We ran hybrid DFT (HSE06) on cubic Cs3NbSe4 (space group I-43m) and found that its computed band gap is 2.84 eV.
We ran HSEsol on tetragonal CsLiSe (space group P4/nmm) and found that its computed least direct gap is 3.26 eV, its density is 4.33 g/cm³ and its energy above competing phases is -30 meV/atom.
We ran r2SCAN linear response on tetragonal Rb2CoPdF6 (space group P4/mmm) and found that its magnon bandwidth by linear response is 246 meV, its Curie-Weiss temperature by linear response is -476 K and its magnon speed by linear response is 42.2 km/s.
When RbMn3O6 (space group C2/m) (species: O2) is calculated with a search for the first reaction (r2SCAN), in part estimated by learned potentials, the energy given off on taking up O2 is 2.15 eV per molecule and the mass that the first step takes up as O2 is 2.5 %.
We ran PBEsol+DMFT at 600 K with a fixed double counting on tetragonal CsTi2OTe2 (space group P4/mmm) and found that its magnetic ions' share of the states at the poorer edge of the gap by DMFT, taken as 0 if there is no gap or a wide band sets it is 0.0 %.
We ran r2SCAN+D4 on β-antimony(III) bromide and found that its magnetic moment is 0.00 μB/atom.
We ran DFT (r2SCAN) on orthorhombic Sc2MnFeSi2 (space group Pmc2_1) and found that its spin polarisation of a current along its best direction is 23 %, its largest altermagnetic splitting is 0.35 eV, its mean altermagnetic splitting is 0.043 eV and its lead of the best altermagnetic order over the best other is 6.9 meV per magnetic atom.
We ran DFT (r2SCAN) on KEuO2 (space group R-3m) (remark: the magnetic order is undecided) and found that its largest atomic moment is 6.00 μB, its magnetisation is 1.04 T and its lead of parallel spins over the best other order is 0.0 meV per magnetic atom.
When orthorhombic FeBeB (space group Cmcm) is calculated with DFT (r2SCAN), the shear modulus is 148 GPa and the Young's modulus is 352 GPa.
We ran hybrid DFT (HSE06) on orthorhombic BiCuSe2 (space group Pnma) and found that its computed least direct gap is 1.21 eV.
When tetragonal Rb2CuFeCl6 (space group I4/mmm) is calculated with r2SCANh, the computed least direct gap is 1.41 eV and the density is 3.48 g/cm³.
When OsO4 (space group C2/c) is calculated with DFT (r2SCAN), the magnetic moment is 0.00 μB/atom.